{"formula": "an intermediate of the gas-phase insertion AlF3 + GeH2 → Al(GeH2F)F2", "case": "singlet, with both the old and the new bonds", "xc": "ωB97X-D3(BJ)", "relative entropy at 298 K and 1 bar (vs. separated reactants) [J/(mol K)]": -138.9, "d(Al–H) of the additional bond between the reactants [Å]": 1.73, "Mayer bond order of the additional Al–H bond between the two reactants": 0.45, "Hirshfeld partial charge summed over the first reactant's atoms [e]": -0.16}
{"formula": "oxidative-addition intermediate in the homogeneous gas reaction between RhCl(CO)2 and GeH4 that produces RhH(GeH3)Cl(CO)2", "case": "on the singlet surface, new bonds made with the old ones still present", "xc": "ωB97X-D3(BJ)", "relative entropy at 298 K and 1 bar (vs. separated reactants) [J/(mol K)]": -135.2, "Hirshfeld partial charge summed over the first reactant's atoms [e]": -0.10}
{"formula": "gas-phase WO2Cl2 + SiH(CH3)3 ligand-exchange product complex before dissociation into WH(O)2Cl and SiCl(CH3)3", "case": "singlet spin state", "xc": "ωB97X-D3(BJ)", "relative entropy at 298 K and 1 bar (vs. separated reactants) [J/(mol K)]": -151.9, "Hirshfeld partial charge summed over the first reactant's atoms [e]": -0.17}
{"formula": "pre-reaction complex of the gas-phase protolysis Ta(OH)3Br2 + H2O → Ta(OH)4Br + HBr", "case": "singlet spin state", "xc": "ωB97X-D3(BJ)", "relative entropy at 298 K and 1 bar (vs. separated reactants) [J/(mol K)]": -133.4, "Hirshfeld partial charge summed over the first reactant's atoms [e]": -0.19}